Compound  Symmetry  System  Theory  Result
NaCl-type LaO  -  (100) face  GGA-PBE  surface energy γ 0.74 J/m^2
cadmium chloride (CdCl$_2$)  Pnnm  -  r2SCAN+D4  net magnetic moment μ 0.00 μB/atom
intermetallic TbTh$_2$Al$_6$  C2/m  -  r²SCAN  average volume per atom 23.0 Å^3/atom
barium gold iodide (Ba$_2$AuI$_2$)  R$\bar{3}$m  -  vdW-DF3-opt2  average volume per atom 44.3 Å^3/atom